Task: estimate the rev-vdW-DF2//r2SCAN+rVV10 result for the reaction O-H* + MoOCl4 → O-MoCl4(OH)* on hydroxylated rutile-type SnO2(110) with 4.7 μ1-OH and 4.7 μ2-OH per nm² (1.29 nm² surface unit cell) (remark: r2SCAN+rVV10 missed its lab check on barriers; a lower, reacted state exists; includes a surface proton's move; other bonds change too; sensitive to the slab's thickness; the saddle may be that of another motion).
Answer: activation energy from the adsorbed state 0.77 eV

Q: What does optB88-vdW//r2SCAN+rVV10 give for the reaction [C4H11O3Si]* + Mo(CO)6 → [C4H11O3Si]Mo(CO)5* + CO at a full inhibitor layer of butyltrihydroxysilane (bound by Si(nBu)(OH)3 → SiC4H11O3* + ½ H2; 5.6 per nm²), less one molecule per cell, on TiN (100), bare (1.78 nm² surface unit cell) (remark: not checked against measurements; a higher saddle may lie on the way; a structure isn't fully relaxed; from a constrained structure, not a true saddle; its electronic state is in doubt)?
A: The activation energy from the adsorbed state is 3.03 eV.

Task: estimate the optB88-vdW//r2SCAN+rVV10 result for the reaction MoOCl4 → MoOCl4* (with its Mo=O added across a bond of the surface's Si, which opens) on α-cristobalite SiO2(101) surface with 4.9 Cl atoms per nm² (1.63 nm² surface unit cell) (remark: r2SCAN+rVV10 missed its lab check on barriers).
Answer: activation energy from the adsorbed state 2.19 eV and E_TS − E(separated reactants) 1.58 eV

Q: What does rev-vdW-DF2//r2SCAN+rVV10 give for the reaction OctPO3H2* → OctPO3H2 at a full inhibitor layer of octylphosphonic acid (bound by OctPO3H2 + OH* → PC8H17O3* + H* + H2O; 5.0 per nm²) on amorphous HfO2 film surface with an areal OH density of 6.7/nm² (1.19 nm² surface unit cell) (remark: r2SCAN+rVV10 missed its lab check on layers' densities and losses; from a constrained structure, not a true saddle; one patch of a glass that a learned potential made)?
A: The activation energy barrier is 0.30 eV.

Q: What does optB88-vdW//r2SCAN+rVV10 give for the reaction HfCpCl3 → C5H4Cl3Hf* + H* (by C-H scission, on the surface's metal atoms; HfCpCl3 = trichloro(cyclopentadienyl)hafnium) on pristine cubic TaN(100), distorted (1.54 nm² surface unit cell) (remark: r2SCAN+rVV10 missed its lab check on barriers; its electronic state is in doubt; the ideal slab's distortion is peculiar to this cell)?
A: The activation energy from the adsorbed state is 1.19 eV.

Q: What does RPBE//r2SCAN+rVV10 give for the reaction Hf(NEtMe)4 → Hf(NEtMe)3* + NEtMe* (Hf(NEtMe)4 = tetrakis(ethylmethylamido)hafnium) on Mo(110), with half a layer of O in threefold hollows (2×1) (1.12 nm² cell) (remark: r2SCAN+rVV10 missed its lab check on barriers; a lower path may exist; crowded by its periodic images)?
A: The activation energy from the adsorbed state is 0.30 eV and the E_TS − E(separated reactants) is 1.83 eV.

Q: What does optB88-vdW//r2SCAN+rVV10 give for the reaction Ru(dmbd)(CO)3 → RuC9H10O3* (in which the surface's Si-N bond parts; Ru(dmbd)(CO)3 = tricarbonyl(2,3-dimethylbutadiene)ruthenium) on amorphous Si3N4 surface with 4.3 F atoms and 4.3 NH groups per nm² (1.16 nm² surface unit cell) (remark: r2SCAN+rVV10 missed its lab check on barriers; its edge-sharing tetrahedra may be unusually reactive; one patch of a glass that a learned potential made; the slab has a lower form)?
A: The activation energy from the adsorbed state is 2.06 eV and the E_TS − E(separated reactants) is 1.09 eV.

Task: estimate the HSE06-D3(BJ)//r2SCAN+rVV10 result for the reaction O-H* + Ru(EtCp)(dmpd) → O-Ru(EtCp)* + Hdmpd (Ru(EtCp)(dmpd) = (2,4-dimethylpentadienyl)(ethylcyclopentadienyl)ruthenium) on native oxide of molybdenum, modeled as amorphous MoO3 with 4.1 OH per nm² (1.46 nm² surface unit cell) (remark: r2SCAN+rVV10 missed its lab check on barriers; an electron probably moves on adsorption; from a constrained structure, not a true saddle; its electronic state is in doubt; one patch of a glass that a learned potential made; the adsorbed molecule is an ion).
Answer: activation energy from the adsorbed state 1.94 eV

Task: estimate the optB88-vdW//r2SCAN+rVV10 result for the reaction MoH(C5H5)2* + H2 → MoH2(C5H5)2* + H* (with that H on an atom that held the fragment, and then MoC10H12 leaves to the gas) on amorphous TiO2 with adsorbed O-MoH(C5H5)2* (OH density 4.1 per nm²) from the reaction of molybdenocene dihydride with O-H* that releases H2 (1.46 nm² surface unit cell) (remark: not checked against measurements; an approximate top, which may be no true saddle; one patch of a glass that a learned potential made).
Answer: activation energy from the adsorbed state 0.66 eV and E_TS − E(separated reactants) 0.54 eV

Q: What does HSE06-D3(BJ)//r2SCAN+rVV10 give for the reaction GeCl4 → GeCl3* + Cl* (opening one of the surface's Si-Si bonds) on Si(110), with one H on each top Si atom (1.25 nm² cell) (remark: r2SCAN+rVV10 missed its lab check on barriers; a lower path may exist; a structure isn't fully relaxed)?
A: The activation energy from the adsorbed state is 3.16 eV and the E_TS − E(separated reactants) is 2.73 eV.

Task: estimate the optB88-vdW//r2SCAN+rVV10 result for the reaction MoCl5 → MoCl4* + Cl* at a full inhibitor layer of (3-aminopropyl)triethoxysilane (bound by APTES → SiC7H18NO2* + C2H5O*; 1.3 per nm²), less one molecule per cell, on clean W(110) surface (1.48 nm² surface unit cell) (remark: not checked against measurements; its electronic state is in doubt).
Answer: activation energy from the adsorbed state 0.09 eV

Task: estimate the HSE06-D3(BJ)//r2SCAN+rVV10 result for the reaction butanal → butanal* (bound by its C and its O, with one of the surface's OH pulled off it and onto the C) on Cu2O(100) model of the Cu native oxide, with 5.6 bridging OH sites per nm² (1.43 nm² surface unit cell) (remark: r2SCAN+rVV10 missed its lab check on barriers).
Answer: activation energy from the adsorbed state 1.05 eV and E_TS − E(separated reactants) 0.30 eV

Q: What does rev-vdW-DF2//r2SCAN+rVV10 give for the reaction hexyne → C6H9* + H* (by C-H scission; hexyne = 3-hexyne) on disordered RuO2 layer on Ru(0001), with 3.8 OH per nm² (a model of ruthenium's native oxide) (1.57 nm² cell) (remark: r2SCAN+rVV10 missed its lab check on barriers; its electronic state is in doubt; one patch of a glass that a learned potential made)?
A: The activation energy from the adsorbed state is 1.18 eV and the E_TS − E(separated reactants) is 0.18 eV.

Q: What does rev-vdW-DF2//r2SCAN+rVV10 give for the reaction Hf(NMe2)4 → C8H23HfN4* + H* (by C-H scission; Hf(NMe2)4 = tetrakis(dimethylamido)hafnium) at a full inhibitor layer of butanethiol (bound by BuSH → C4H9S* + H*; 2.5 per nm²), less one molecule per cell, on TiC (100), bare (1.21 nm² surface unit cell) (remark: not checked against measurements; crowded by its periodic images)?
A: The activation energy from the adsorbed state is 1.99 eV.

Task: estimate the ωB97M-V//r2SCAN+rVV10 result for the reaction C5H13O2Si* + H2O → C5H14O3Si + H* at a full inhibitor layer of trimethoxy(propyl)silane (bound by Si(nPr)(OMe)3 + H* → SiC5H13O2* + CH4O; 2.0 per nm²) on amorphous WO3 with 4.1 OH per nm² (a model of tungsten's native oxide) (1.46 nm² cell) (remark: r2SCAN+rVV10 missed its lab check on layers' densities and losses; one patch of a glass that a learned potential made).
Answer: activation energy from the adsorbed state 0.97 eV, E_TS − E(separated reactants) 0.65 eV, ΔE_rxn (separated reactants → adsorbed products) -0.14 eV, ΔE, separated reactants → separated products 1.08 eV and energy cost of desorbing the volatile by-product 1.21 eV

Q: What does rev-vdW-DF2//r2SCAN+rVV10 give for the reaction Hf(MeCp)2Me(OMe) → Hf(MeCp)2(OMe)* + Me* (Hf(MeCp)2Me(OMe) = methoxo(methyl)bis(methylcyclopentadienyl)hafnium) on clean (001) surface of C54-TiSi2 (1.57 nm² surface unit cell) (remark: r2SCAN+rVV10 missed its lab check on barriers; a lower, reacted state exists; the saddle may be that of another motion; the slab has a lower form)?
A: The activation energy from the adsorbed state is 0.31 eV.

Task: estimate the RPBE//r2SCAN+rVV10 result for the reaction Cu(dmap)2 → C10H23CuN2O2* + H* (by C-H scission; Cu(dmap)2 = bis(1-dimethylamino-2-propoxo)copper) on bare Ru(0001) (1.57 nm² cell) (remark: r2SCAN+rVV10 missed its lab check on barriers; other bonds change too; the adsorbed molecule has a nearly broken bond).
Answer: activation energy from the adsorbed state 0.92 eV

Task: estimate the optB88-vdW//r2SCAN+rVV10 result for the reaction Si-H* + B2H6 → Si-B2H5* + H2 on H/Si0.5Ge0.5(100)-(2×1) (two H per dimer, one on each atom) (1.22 nm² surface unit cell) (remark: r2SCAN+rVV10 missed its lab check on barriers; an approximate top, which may be no true saddle; one random arrangement of the alloy).
Answer: activation energy from the adsorbed state 1.75 eV and E_TS − E(separated reactants) 1.48 eV

Q: What does r2SCAN+rVV10 give for the reaction C4H3S* + H2 → thiophene + H* at a full inhibitor layer of thiophene (bound by thiophene → C4H3S* + ½ H2; 4.7 per nm²) on clean Cu(111) surface (1.48 nm² surface unit cell) (remark: this method missed its lab check on layers' densities and losses)?
A: The activation energy from the adsorbed state is 1.03 eV, the E_TS − E(separated reactants) is 0.98 eV, the ΔE_rxn (separated reactants → adsorbed products) is -0.71 eV, the ΔE, separated reactants → separated products is 0.00 eV, the reaction energy from the separated reactants to the separated products, with the surface annealed is -0.16 eV and the energy cost of desorbing the volatile by-product is 0.71 eV.

Task: estimate the HSE06-D3(BJ)//r2SCAN+rVV10 result for the reaction MoCp2H2 → MoH(C5H5)2* + H* (MoCp2H2 = bis(cyclopentadienyl)dihydridomolybdenum) on amorphous Ta2O5 film surface with an areal OH density of 4.7/nm² (1.27 nm² surface unit cell) (remark: r2SCAN+rVV10 missed its lab check on barriers; one patch of a glass that a learned potential made; the slab has a lower form).
Answer: activation energy from the adsorbed state 1.95 eV and E_TS − E(separated reactants) 0.35 eV

Task: estimate the r2SCAN+rVV10 result for the reaction Ru(EtCp)(dmpd) → Ru(EtCp)* + dmpd* (Ru(EtCp)(dmpd) = (2,4-dimethylpentadienyl)(ethylcyclopentadienyl)ruthenium) on clean Pt(111) surface (1.07 nm² surface unit cell) (remark: this method missed its lab check on barriers; a higher saddle may lie on the way; crowded by its periodic images; its electronic state is in doubt; the adsorbed molecule has a nearly broken bond; the saddle may be that of another motion).
Answer: activation energy from the adsorbed state 1.53 eV

Task: estimate the optB88-vdW//r2SCAN+rVV10 result for the reaction F* + Hf(MeCp)2Me(OMe) → OMe* + Hf(MeCp)2MeF (Hf(MeCp)2Me(OMe) = methoxo(methyl)bis(methylcyclopentadienyl)hafnium) on F-terminated amorphous Al2O3 (7.2 F nm⁻²) (2.22 nm² surface unit cell) (remark: r2SCAN+rVV10 missed its lab check on barriers; a higher saddle may lie on the way; one patch of a glass that a learned potential made; the slab has a lower form).
Answer: activation energy from the adsorbed state 1.26 eV and E_TS − E(separated reactants) -1.09 eV